Simulation summary

At the r2SCAN level, RhRuCrSi [F4̄3m] shows a magnetic moment per atom of 0.00 μB per atom.
According to r2SCAN, Cu₄PtNi₄ [I4/mmm] has a magnetic moment per atom of 0.00 μB per atom.
At the r²SCAN+U level, perovskite cerium scandate shows a magnetic moment per atom of 0.00 μB per atom.
According to r²SCAN+U, PdFe₂MgO₆ [R3] has a magnetic moment per atom of 0.00 μB per atom.
According to r²SCAN+rVV10, Bi₂RhY [P4/nmm] has a magnetic moment per atom of 0.10 μB per atom.
According to r2SCAN, Zn₁₇Ce₂ [P6₃/mmc] has a magnetic moment per atom of 0.00 μB per atom.
At the r2SCAN level, PtNi₃Ce₂Si₄ [P4̄m2] shows a magnetic moment per atom of 0.00 μB per atom.
According to r²SCAN+U, TlFeP3O9 [P1] has a magnetic moment per atom of 0.00 μB per atom.